Computed values

Compound	Symmetry	Case	Theory	Result
orthorhombic MgZnO2	Pmc2_1	-	r²SCAN	low-frequency dielectric constant 7.0
paracostibite (cobalt sulfoantimonide)	-	temperature: 900, carriers: electrons, doping: 19	AMSET, without screening, in r²SCAN with spin-orbit coupling	electron mobility at 900 K (AMSET) 11 cm² V⁻¹ s⁻¹; S (AMSET, ne = 10¹⁹ cm⁻³, T = 900 K) -578 uV/K; AMSET power factor at 900 K and optimal electron doping 41.6 μW/(cm K²)